Simulation summary

r2SCAN+rVV10 shifted to the HSE06 gap gives NaSrTbCl6 (space group P-31c) a refractive index perpendicular to the c axis at 589 nm of 1.70 and a RI at 589 nm (along c) of 1.69.
r2SCAN shifted to the HSE06 gap gives FrY2CuS4 (space group Cmcm) a na(589 nm) of 2.55, a b-axis refractive index at 589 nm of 2.45 and a RI at 589 nm (along c) of 2.60.
r2SCAN+rVV10 shifted to the HSE06 gap predicts that Sr5Ga2P6 (space group Pbam) has a na(589 nm) of 3.54, a b-axis refractive index at 589 nm of 3.57 and a RI at 589 nm (along c) of 3.54.
r2SCAN shifted to the HSE06 gap predicts that Ca3GeO (space group Pnma) has a na(589 nm) of 3.37, a b-axis refractive index at 589 nm of 3.40 and a RI at 589 nm (along c) of 3.41.
r2SCAN+rVV10 shifted to the HSE06 gap gives Na2LaYTe4 (space group P2/m) a refractive index along c* at a wavelength of 589 nm of 2.76, a b-axis refractive index at 589 nm of 3.02 and a na(589 nm) of 3.03.
r2SCAN shifted to the HSE06 gap + SOC predicts that RbAuZrTe3 (space group P21/m) has a refractive index at 589 nm in a direction 8° from the a axis of 3.19, a b-axis refractive index at 589 nm of 3.44 and a refractive index n for 589 nm light polarised almost normal to the a–b plane of 3.94.
r2SCAN+rVV10 shifted to the HSE06 gap predicts that C14H20BN (space group P21/m) has a b-axis refractive index at 589 nm of 1.64, a refractive index at 589 nm in a direction 47° from the a axis of 1.79 and a principal refractive index at 589 nm (axis inclined 33° to c) of 1.87.
r2SCAN+U shifted to the HSE06 gap predicts that BaV3O8 (space group P21/m) has a refractive index at 589 nm in a direction 5° from the a axis of 2.16, a b-axis refractive index at 589 nm of 2.23 and a refractive index n for 589 nm light polarised almost normal to the a–b plane of 2.30.
r2SCAN+rVV10 shifted to the HSE06 gap predicts that C12H28Cl2CuN4O10 (space group P-1) has a refractive index at 589 nm in a direction 23° from the a axis of 1.62, a 589 nm refractive index along an indicatrix axis inclined at 38° to b of 1.63 and a principal refractive index at 589 nm (axis inclined 42° to c) of 1.66.
r2SCAN shifted to the HSE06 gap gives Na2Au2P2S6 (space group C2) a refractive index at 589 nm in a direction 20° from the a axis of 2.41, a principal refractive index at 589 nm (axis inclined 10° to c) of 2.56 and a b-axis refractive index at 589 nm of 2.65.
r2SCAN+U shifted to the HSE06 gap gives CaZnNiF6 (space group P42nm) a refractive index perpendicular to the c axis at 589 nm of 1.49 and a RI at 589 nm (along c) of 1.52.
r2SCAN shifted to the HSE06 gap gives SrTa2O3(PO4)2 (space group R-3m) a refractive index perpendicular to the c axis at 589 nm of 1.86 and a RI at 589 nm (along c) of 1.85.
r2SCAN shifted to the HSE06 gap + SOC predicts that CsRb3Ag2Bi2 (space group Pm) has a refractive index at 589 nm in a direction 33° from the a axis of 2.96, a b-axis refractive index at 589 nm of 3.96 and a principal refractive index at 589 nm (axis inclined 49° to c) of 4.54.
r2SCAN shifted to the HSE06 gap + SOC predicts that BaCa2Bi2 (space group P-3m1) has a refractive index perpendicular to the c axis at 589 nm of 3.25 and a RI at 589 nm (along c) of 3.98.
r2SCAN+rVV10 shifted to the HSE06 gap predicts that Li3Pb2PaSe6 (space group C2/m) has a refractive index n for 589 nm light polarised almost normal to the a–b plane of 2.87, a b-axis refractive index at 589 nm of 3.10 and a refractive index at 589 nm in a direction 4° from the a axis of 3.11.
r2SCAN shifted to the HSE06 gap predicts that Yb2P2O7 (space group C2/m) has a principal refractive index at 589 nm (axis inclined 37° to c) of 1.87, a refractive index at 589 nm in a direction 27° from the a axis of 1.89 and a b-axis refractive index at 589 nm of 1.90.
r2SCAN+rVV10 shifted to the HSE06 gap predicts that RbSrTmBr6 (space group P-31c) has a refractive index perpendicular to the c axis at 589 nm of 1.74 and a RI at 589 nm (along c) of 1.73.
r2SCAN shifted to the HSE06 gap predicts that LiAs (space group P21/c) has a refractive index n for 589 nm light polarised almost normal to the a–b plane of 3.90, a b-axis refractive index at 589 nm of 4.15 and a refractive index at 589 nm in a direction 9° from the a axis of 4.48.
r2SCAN+rVV10 shifted to the HSE06 gap predicts that YAgBr4 (space group C2/m) has a refractive index at 589 nm in a direction 13° from the a axis of 1.96, a b-axis refractive index at 589 nm of 2.02 and a principal refractive index at 589 nm (axis inclined 15° to c) of 2.03.
r2SCAN+rVV10 shifted to the HSE06 gap predicts that Cs2PuO2Cl4 (space group C2/m) has a refractive index at 589 nm in a direction 43° from the a axis of 1.79, a principal refractive index at 589 nm (axis inclined 33° to c) of 1.80 and a b-axis refractive index at 589 nm of 1.83.
r2SCAN shifted to the HSE06 gap predicts that K8(H6TeO6)(P8O24)·2H2O (space group P-1) has a principal refractive index at 589 nm (axis inclined 4° to c) of 1.52, a refractive index at 589 nm nearly normal to the ac plane of 1.53 and a refractive index at 589 nm in a direction 14° from the a axis of 1.55.
r2SCAN+rVV10 shifted to the HSE06 gap predicts that Tl3Sc3PaS8 (space group R-3m) has a refractive index perpendicular to the c axis at 589 nm of 2.68 and a RI at 589 nm (along c) of 2.74.
r2SCAN shifted to the HSE06 gap predicts that Zr2Ni2InSb (space group I-42d) has a refractive index perpendicular to the c axis at 589 nm of 4.42 and a RI at 589 nm (along c) of 4.53.
r2SCAN shifted to the HSE06 gap predicts that YNbPt2Sn2 (space group Pmn21) has a na(589 nm) of 5.78, a b-axis refractive index at 589 nm of 5.37 and a RI at 589 nm (along c) of 5.51.
r2SCAN+rVV10 shifted to the HSE06 gap gives Tl2NpGeSe4 (space group P2/m) a principal refractive index at 589 nm (axis inclined 53° to c) of 3.73, a b-axis refractive index at 589 nm of 3.98 and a refractive index at 589 nm in a direction 36° from the a axis of 4.10.
r2SCAN shifted to the HSE06 gap gives WMoO6 (space group R3m) a refractive index perpendicular to the c axis at 589 nm of 2.47 and a RI at 589 nm (along c) of 2.19.
r2SCAN shifted to the HSE06 gap predicts that Ba3MgIrO6 (space group R-3c) has a refractive index perpendicular to the c axis at 589 nm of 1.84 and a RI at 589 nm (along c) of 0.27.
r2SCAN shifted to the HSE06 gap gives Cs(BF4)2 (space group C2/m) a b-axis refractive index at 589 nm of 1.34, a refractive index at 589 nm in a direction 3° from the a axis of 1.36 and a refractive index n for 589 nm light polarised almost normal to the a–b plane of 2.08.
r2SCAN shifted to the HSE06 gap gives CeCuOTe (space group P21/m) a principal refractive index at 589 nm (axis inclined 25° to c) of 2.82, a b-axis refractive index at 589 nm of 2.86 and a refractive index at 589 nm in a direction 23° from the a axis of 2.95.
r2SCAN+rVV10 shifted to the HSE06 gap predicts that Cs3Nd2SmS6 (space group C2/m) has a refractive index along c* at a wavelength of 589 nm of 2.22, a b-axis refractive index at 589 nm of 2.32 and a na(589 nm) of 2.32.
r2SCAN shifted to the HSE06 gap gives Ho(CH3ON)2(HCO2)3 (space group C2) a refractive index at 589 nm in a direction 24° from the a axis of 1.59, a principal refractive index at 589 nm (axis inclined 43° to c) of 1.64 and a b-axis refractive index at 589 nm of 1.64.
r2SCAN shifted to the HSE06 gap gives LaMoO5 (space group P21/c) a refractive index at 589 nm in a direction 10° from the a axis of 1.98, a b-axis refractive index at 589 nm of 1.99 and a principal refractive index at 589 nm (axis inclined 15° to c) of 2.01.